| Crystal | Symmetry | Functional | Result | experiment |
|---|---|---|---|---|
| Gd2GeAt2 | P-3m1 | r2SCAN+rVV10 shifted to the HSE06 gap | computed absorption onset energy minus bandgap 0.41 eV; absorption threshold for vertical transitions at α = 10 μm⁻¹ 0.94 eV; direct contribution to the absorption coefficient at 589 nm 21 per μm; limiting efficiency of a 0.5-micrometre-thick solar cell based on the direct absorption spectrum 10.7 % | - |
| BaMgAu2 | Pnma | r²SCAN | CIELAB lightness L* 80; CIELAB a* (+ red, − green) 6; b* (CIELAB color) 6; C* value in CIELAB color space 8 | - |
| SrPt4ZnSb | R-3 | r²SCAN | ΔHf -0.71 eV atom⁻¹ | - |
| Zr4W2Al3C3 | C2/c | r²SCAN | volume per atom 15.4 A^3/atom | - |
| Rh2O3(II) | - | r²SCAN | E(VB) − E(VB−1) 0.01 eV | - |
| Y4PdIn3 | P4/mmm | r²SCAN | average imaginary part of the interband relative permittivity (800–2500 nm) 32 | - |
| Na2HAsO4 | P21 | r²SCAN | ΔHf -1.67 eV atom⁻¹ | - |
| Li2Cd5O5 | C2/m | r²SCAN | absorption cross section per unit volume of a small sphere in water from 400 to 700 nm 9.8 μm²/μm³; absorption cross section per unit volume of a small sphere in water from 700 to 1350 nm 7.1 μm²/μm³ | - |
| TiTaMn2 | P4/mmm | r²SCAN | ΔHf -0.12 eV atom⁻¹ | - |
| BaSnS2 | Pnma | r2SCAN + SOC | r²SCAN bandgap including SOC 1.56 eV | BaSnS2 (monoclinic, P21/c): band gap 2.4 eV |
| Na2Li2PbO4 | C2/m | r2SCAN shifted to the HSE06 gap | absorption threshold for vertical transitions at α = 1 μm⁻¹ 3.12 eV; computed absorption onset energy minus bandgap 0.24 eV; absorption threshold for vertical transitions at α = 10 μm⁻¹ 3.86 eV; direct contribution to the absorption coefficient at 589 nm 0.00 per μm; limiting efficiency of a 0.5-micrometre-thick solar cell based on the direct absorption spectrum 3.2 % | - |
| FeSb3(PO4)6 | R3 | r2SCAN+U | C11 131 GPa; C12 16.1 GPa; C13 50.7 GPa; C33 113 GPa; C44 58.5 GPa; C14 -8.4 GPa | - |
| Mn5SnO8 | C2 | r2SCAN+U | hole effective mass at 11° from the a axis 3.6 m_e; hole mass 11° off the ab-plane normal 9.6 m_e; hole effective mass along [010] 12 m_e | - |
| Cu(BF4)F | P4/n | r²SCAN | effective mass of electrons 11.00 m_e | - |
| Co3Pt2 | Fdd2 | r²SCAN | Bader volume averaged over Co sites 10.1 Å³; Bader volume averaged over Pt sites 17.3 Å³ | - |
| K3LiPu2S6 | C2/m | r2SCAN+rVV10 | E_hull 7 meV per atom; cohesive energy (E_coh) 4.24 eV atom⁻¹; crystal density 4.41 g/cm³; SOC-corrected formation energy -1.731 eV atom⁻¹ | - |